Calculated properties

1. CaTiO3 in the perovskite structure with 6 Ba and 6 Zr substituting for Ca and Ti, respectively, per 8 f.u., one quasi-random cell, stress-free: PBEsol (remark: not checked against measurements; the perovskite cell's tilts and polarity may come from its cation order) energy with respect to 0.25 CaTiO3 + 0.75 BaZrO3 in their perovskite phases 188.4 meV per formula unit